{"formula": "monoclinic WTa5Nb", "sg": "Cm", "xc": "PBEsol", "calculated bandgap [eV]": 0.00}
{"formula": "TiTa5Pt2", "sg": "P-4m2", "xc": "EAM (force field)", "modulus of rigidity (Hill average) [GPa]": 45.94, "modulus of elasticity (Hill average) [GPa]": 126.2, "elastic constant C11 [GPa]": 289.0, "elastic constant C12 [GPa]": 105.7, "elastic constant C13 [GPa]": 106.3, "elastic constant C33 [GPa]": 286.8}
{"formula": "monoclinic Ba2Sn3S8", "sg": "C2/m", "xc": "r2SCAN", "calculated largest E_g near the Fermi energy [eV]": 1.372, "calculated energy gap between occupied and unoccupied states [eV]": 1.372}
{"formula": "cubic SiN2", "sg": "Pa-3", "case": "silicon-site vanadium, 1 in 16", "xc": "r2SCAN", "total spin moment per cell [μ_B]": 1, "highest spin magnetic moment among all atomic sites [μ_B]": 0.926}
{"formula": "tetragonal Bi2O2Se (bismuth oxyselenide)", "sg": "I4/mmm", "xc": "HSE06", "calculated largest E_g near the Fermi energy [eV]": 1.134, "calculated energy gap between occupied and unoccupied states [eV]": 1.134}
{"formula": "trigonal YAgSe2", "sg": "P-3m1", "xc": "PBEsol", "K_0 [GPa]": 68}
{"formula": "CsRbHOCl", "sg": "Cm", "case": "neutral Cl vacancy, 30-atom cell", "xc": "PBEsol", "calculated largest E_g near the Fermi energy [eV]": 2.255, "calculated energy gap between occupied and unoccupied states [eV]": 0.000}
{"formula": "orthorhombic HfTiRu", "sg": "Cmcm", "xc": "PBEsol", "density of electronic states g(E) within roughly 0.4 eV on either side of the Fermi level [states/eV per atom]": 0.975, "ΔH_mix relative to Hf2Ru (I4/mmm) and Ti2Ru (I4/mmm) [meV atom⁻¹]": 31.29}